First-principles data

Task: estimate the DFT-PBEsol result for AlB2N3 (Cmc21, orthorhombic) (+2% isotropic strain within the (001) plane) (remark: without LO-TO splitting).
Answer: top zone-centre optical mode 1064 cm⁻¹

Q: What does DFT-HSE06 give for MgLi2SiSe4 (I-42m, tetragonal)?
A: The cell volume per atom is 23.4 Å³/atom.

Q: What does HSEsol give for RuNiSi2 (P4mm, tetragonal)?
A: The theoretical E_gap is 0.00 eV.

Task: estimate the PET-OMat-S (machine-learned potential) result for LaNiO4 (P-1, triclinic) (+1% uniaxial strain parallel to [001]).
Answer: cell volume per atom 13.2 Å³/atom

Task: estimate the DFT-r2SCAN result for ScAgZn2 (F-43m, cubic).
Answer: theoretical E_gap 0.00 eV

Task: estimate the DFT-r2SCAN result for ZrNb2C2 (Immm, orthorhombic).
Answer: unit-cell parameter a 3.247 angstrom, b 4.369 angstrom, cell length c 9.982 angstrom, density ρ 7.060 g/cm^3 and ⟨d_NN⟩ 2.212 angstrom

Q: What does DFT-r2SCAN give for CoCuSn8 (C222, orthorhombic)?
A: The lowest optical phonon frequency at Γ (imaginary shown as negative) is 43.19 cm⁻¹.

Q: What does DFT-HSE06 give for MoRuAg (I4mm, tetragonal)?
A: The E_form is 0.38 eV per atom.

Q: What does DD-PBE0 give for Mg6SeS5 (P-62m, hexagonal)?
A: The theoretical E_gap is 4.57 eV.

Q: What does DFT-r2SCAN give for Li2Ba2ZrS5 (C2/m, monoclinic)?
A: The electron effective mass m* is 0.58 m_e.

Task: estimate the DFT-r2SCAN result for ordered Ge0.2Si0.8C (I-4, tetragonal).
Answer: transverse elastic wave velocity in the polycrystal 7.139 km s⁻¹ and θ_D from elastic constants 1063 K

Task: estimate the rVV10 result for RhCu (Pm-3m).
Answer: net magnetic moment μ 0.52 μB/atom

Q: What does DFT-r2SCAN give for tetragonal SiS2 (I-42d, tetragonal) (under uniaxial strain of +1% in the [100] direction, other dimensions fixed)?
A: The strain energy E_s is 0.331 meV atom⁻¹ and the uniaxial normal stress (compression negative) is 0.590 GPa.

Task: estimate the DFT-HSE06 result for MgTi2B6 (P6/mmm, hexagonal).
Answer: density of states N(E) averaged over approximately E_F ± 0.2 eV 0.161 states/eV per atom, G_H 231.6 GPa, Young's modulus E in the Hill approximation 520.3 GPa, c11 621.1 GPa, c12 72.35 GPa and c13 67.43 GPa

Q: What does GFN1-xTB (tight binding) give for SnSi5 (I-4m2, tetragonal) (under uniaxial strain of +3.6% in the [110] direction, other dimensions fixed)?
A: The strain energy E_s is 10.54 meV atom⁻¹ and the uniaxial normal stress (compression negative) is 3.916 GPa.

Task: estimate the MACE-MPA-0+D3(BJ) (machine-learned potential) result for MgHgZn2Te4 (P3m1).
Answer: lowest optical phonon frequency at Γ (imaginary shown as negative) 24.67 cm⁻¹

Task: estimate the DFT-HSE06 result for CdHg2ZnS4 (Cm).
Answer: cell volume per atom 24.2 Å³/atom

Task: estimate the mBEEF result for HfRhNiZn (I-4m2).
Answer: cell volume per atom 14.2 Å³/atom

Task: estimate the SevenNet-l3i5 (machine-learned potential) result for Ti2Cr (Cmcm) (-1% biaxial strain in the (001) plane).
Answer: lowest optical phonon frequency at Γ (imaginary shown as negative) 114.8 cm⁻¹

Q: What does DFT-HSE06 give for SbGa3N3As (P3m1)?
A: The E_form is 0.11 eV per atom.

Q: What does DFT-HSE06 give for Sn3Ge7 (R3m)?
A: The density of states N(E) averaged over approximately E_F ± 0.2 eV is 0.055 states/eV per atom.

Task: estimate the DFT-r2SCAN result for CuBSSe (Cc).
Answer: cell volume per atom 15.4 Å³/atom

Task: estimate the DFT-PBEsol result for CsSrSb2As2 (Pm, monoclinic).
Answer: cell volume per atom 31.9 Å³/atom

Task: estimate the DFT-r2SCAN result for Ta2NbMo5 (C2/m, monoclinic).
Answer: cell volume per atom 16.4 Å³/atom

Task: estimate the DFT-r2SCAN result for InGa2N2Sb (Cm).
Answer: cell volume per atom 19.1 Å³/atom

Q: What does PET-OMat-S (machine-learned potential) give for Mn2CoGe (F-43m, cubic) ((001) biaxial strain, ε_∥ = -3%, ε_⊥ = 0) (remark: without LO-TO splitting)?
A: The top zone-centre optical mode is 293 cm⁻¹.

Q: What does PET-MAD-S 1.6 (machine-learned potential) give for Al5Sn (Cmmm, orthorhombic)?
A: The B_0 is 79 GPa.

Q: What does PET-OMat-S (machine-learned potential) give for Ti2CSi (Pmn21, orthorhombic)?
A: The E_form is -0.53 eV per atom.

Task: estimate the DFT-PBEsol result for Pb3SnS3Se (R3m).
Answer: cell volume per atom 25.8 Å³/atom

Task: estimate the r2SCAN+rVV10 result for Sc6Co4NiPd (I4/mmm).
Answer: net magnetic moment μ 0.15 μB/atom

Q: What does DFT-r2SCAN give for NaAl2S3I (Cm, monoclinic)?
A: The shortest Na–X distance (X in the first shell) is 2.736 angstrom and the longest Na–neighbour distance in the first coordination sphere is 2.785 angstrom.

Q: What does DFT-PBEsol give for HfSe2 (Pnma, orthorhombic) (remark: without LO-TO splitting)?
A: The top zone-centre optical mode is 230 cm⁻¹.